Computed values

* VB2O4 [C2/c]: r2SCAN+U theoretical density 4.04 g/cm^3, energy above the convex hull of competing phases -21 meV/atom
* V2SiSe4 [Pnma]: DFT-r2SCAN theoretical density 4.87 g/cm^3, energy above the convex hull of competing phases 5 meV/atom, cohesive energy E_c 4.29 eV atom⁻¹
* Lu3ZrN4 [C2/m]: DFT-r2SCAN theoretical density 10.86 g/cm^3, energy above the convex hull of competing phases -1 meV/atom, cohesive energy E_c 6.79 eV atom⁻¹, DOS(E_F) 0.14 per eV per atom
* As2S3 [P-3m1]: r2SCAN+rVV10 theoretical density 3.98 g/cm^3, energy above the convex hull of competing phases 102 meV/atom, cohesive energy E_c 3.14 eV atom⁻¹ [experiment: As2S3 (monoclinic, P21/c): density 3.46 g/cm³ (298 K); As2S3 (phase not stated): cohesive energy 3.32 eV per atom (heats of formation)]
* Zn5Ga12O2N14 [Imm2]: DFT-r2SCAN theoretical density 5.33 g/cm^3, energy above the convex hull of competing phases 86 meV/atom
* Na2GeS3 [Cmc21]: DFT-r2SCAN theoretical density 2.39 g/cm^3, energy above the convex hull of competing phases 24 meV/atom, cohesive energy E_c 3.45 eV atom⁻¹ [experiment: Na2GeS3 (monoclinic, P21/c): density 2.51 g/cm³]
* Mg4VO5 [R-3m]: r2SCAN+U theoretical density 4.01 g/cm^3, energy above the convex hull of competing phases 2 meV/atom
* IrSi2 [P4/mmm]: r2SCAN+rVV10 theoretical density 9.20 g/cm^3, cohesive energy E_c 5.89 eV atom⁻¹, DOS(E_F) 0.391 per eV per atom
* MgMo2N3 [P6_3/mmc]: DFT-r2SCAN theoretical density 7.28 g/cm^3, cohesive energy E_c 5.39 eV atom⁻¹, DOS(E_F) 0.198 per eV per atom
* Na9Be3B10O21(BO3) [R3]: DFT-r2SCAN theoretical density 2.26 g/cm^3, energy above the convex hull of competing phases 81 meV/atom, cohesive energy E_c 5.81 eV atom⁻¹
* WAl2C2 [P-6m2]: DFT-r2SCAN theoretical density 7.49 g/cm^3, energy above the convex hull of competing phases 145 meV/atom, cohesive energy E_c 6.13 eV atom⁻¹, DOS(E_F) 0.04 per eV per atom
* Cs2Te2S [Cc]: r2SCAN+rVV10 theoretical density 4.56 g/cm^3, energy above the convex hull of competing phases 21 meV/atom, cohesive energy E_c 2.89 eV atom⁻¹
* BeSc4SiS3 [P3m1]: DFT-r2SCAN theoretical density 3.44 g/cm^3, energy above the convex hull of competing phases -13 meV/atom, cohesive energy E_c 5.35 eV atom⁻¹, DOS(E_F) 0.43 per eV per atom
* platinum(II) iodide [Pmna]: DFT-r2SCAN theoretical density 6.44 g/cm^3, energy above the convex hull of competing phases 50 meV/atom, cohesive energy E_c 2.89 eV atom⁻¹ [experiment: PtI2 (P21/c): density 7.65 g/cm³; PtI2 (phase not stated): cohesive energy 2.87 eV per atom (heats of formation)]
* Li2PdAg2 [R-3m]: rev-vdW-DF2 theoretical density 7.26 g/cm^3, DOS(E_F) 0.277 per eV per atom
* CrMoF6 [R-3]: r2SCAN+U+rVV10 theoretical density 4.40 g/cm^3, energy above the convex hull of competing phases -6 meV/atom
* pyrochlore Lu2Ti2O7 [Fd-3m]: DFT-PBEsol theoretical density 7.49 g/cm^3, energy above the convex hull of competing phases 28 meV/atom [experiment: density 7290 kg/m³]
* Au4Be3 [R-3m]: DFT-r2SCAN theoretical density 13.85 g/cm^3, cohesive energy E_c 3.68 eV atom⁻¹, DOS(E_F) 0.299 per eV per atom
* Mg2HfB6 [P6/mmm]: DFT-r2SCAN theoretical density 5.58 g/cm^3, energy above the convex hull of competing phases 18 meV/atom, cohesive energy E_c 5.68 eV atom⁻¹, DOS(E_F) 0.15 per eV per atom
* Cd2GaF7 [Pnma]: DFT-r2SCAN theoretical density 5.48 g/cm^3, energy above the convex hull of competing phases 14 meV/atom, cohesive energy E_c 3.76 eV atom⁻¹
* Al2Si7C7N2 [Pmn2_1]: DFT-r2SCAN theoretical density 3.23 g/cm^3, energy above the convex hull of competing phases 18 meV/atom, cohesive energy E_c 6.29 eV atom⁻¹
* YSc2P2S [Immm]: DFT-PBEsol theoretical density 3.96 g/cm^3, DOS(E_F) 0.26 per eV per atom
* lithium superoxide [P6_3/mmc]: DFT-r2SCAN theoretical density 2.40 g/cm^3, energy above the convex hull of competing phases 42 meV/atom, cohesive energy E_c 3.41 eV atom⁻¹, DOS(E_F) 0.27 per eV per atom
* MgZr3N4 [P6_3/mmc]: DFT-PBEsol theoretical density 6.37 g/cm^3, energy above the convex hull of competing phases 27 meV/atom, DOS(E_F) 0.12 per eV per atom